Computed values

Within ωB97X-D3(BJ), gaseous PbO⁻ (doublet, anion of: lead monoxide) is found to have a Hirshfeld charge on Pb of -0.34 e, a Hirshfeld charge on O of -0.66 e, an unpaired spin population on lead from Hirshfeld analysis of 0.84 and an unpaired spin population on oxygen from Hirshfeld analysis of 0.16.

Within r²SCAN, the 11 non-hydroxyl O atoms (those within 4 Å of the defect) at interstitial H (charge +1; as a hydroxyl; nearest metals Zn at 2.7 Å, Zn at 2.7 Å, Zn at 2.7 Å, Zn at 3.5 Å and In at 3.8 Å) in amorphous InGaZnO4 of low density (5.24 g/cm³) (remark: not checked against measurements; a learned potential made the glass; without the cell's charged background, about 0.2 eV higher per unit of positive charge) is found to have an average O 1s XPS binding-energy shift (initial-state approximation, referenced to the same atoms without the defect) of 0.06 eV.

Interstitial Fe in wurtzite GaN (P63mc) (in the growth that favours it most, with chemical potentials relative to the elements of -0.09 eV for Fe) was studied in r²SCAN with HSE06 band edges (remark: a lower state may be missing; an unsure finite-size correction; not checked against measurements), where its E_f(q = +3, EF = E_VBM) equals 1.20 eV.

Within r²SCAN+rVV10, Cu_4 cluster on the clean α-MoO3(010) surface (most stable flat-lying geometry) (remark: may include a change of the surface itself) is found to have a r_min(Cu-Cu) within the cluster of 2.58 Å, a min. distance to a surface oxygen atom of 1.82 Å, a Bader net charge on the supported cluster (positive = electron-deficient) of 2.84 e, a cluster-projected net spin moment, Hirshfeld scheme of 0.0 Bohr magnetons and a cluster–substrate binding energy excluding the relaxation of the detached cluster (positive = bound) of 7.34 eV.

Within transition-state theory on rev-vdW-DF2//r²SCAN+rVV10, the reaction Ru(EtCp)(NC4H4) → Ru(NC4H4)* + EtCp* (Ru(EtCp)(NC4H4) = (ethylcyclopentadienyl)(pyrrolyl)ruthenium) on hydroxylated ZrO2(-111) in the monoclinic phase, with 4.5 bridging OH/nm² (at a gas pressure of 10 Pa, in a 1.33 nm² simulation cell) (remark: this method missed its lab check on sticking probabilities; the product can fall back, so it assumes a further step that takes 1 s; with estimated vibrations) is found to have a log10 of the site-normalized net reaction rate in s⁻¹ at 150 °C, with competing channels neglected of -31.0, a log10 of the site-normalized net reaction rate in s⁻¹ at 250 °C, with competing channels neglected of -26.8, a log10 of the site-normalized net reaction rate in s⁻¹ at 350 °C, with competing channels neglected of -24.7 and a log10 of the site-normalized net reaction rate in s⁻¹ at 450 °C, with competing channels neglected of -23.2.

the reaction HCO* → CH* + O* on Ni/Si-terminated NiSi(010) (axes b < a < c) was studied in RPBE//rev-vdW-DF2 (remark: not checked against measurements), where its reaction energy for separately adsorbed reactants and products equals -1.07 eV.

Within r²SCAN ΔSCF, an O atom (neighbours Zn at 1.97 Å (which has 4 O), Zn at 1.99 Å (5 O), Zn at 2.00 Å (4 O), Ga at 2.04 Å (5 O)) in amorphous In-Ga-Zn oxide (In:Ga:Zn = 3:1:2) (defect-free, quenched sample 2) (remark: not checked against measurements; a learned potential made the glass) is found to have an O 1s core-level binding energy shift relative to the O average in the defect-free film of -0.60 eV.

Si in place of Hf at the 180° domain wall on (100) in polar orthorhombic (Pca21) Hf0.5Zr0.5O2 (with the tetragonal pattern kept and the polar layers in register, cations ordered in planes that alternate along c, charge 0, defect at (0, 0, 0) of the non-polar parent's cell, one defect per 51 Å² of wall) was studied in LDA on r²SCAN+rVV10 geometries (remark: not checked against measurements; the defect partly reverses its neighbours; the wall slides freely from some places; the fixed cell favours places midway through a step; the wall is held partway through a step, so it depends on the defects' spacing), where its defect–wall interaction energy, with attraction counted as positive equals 0.412 eV.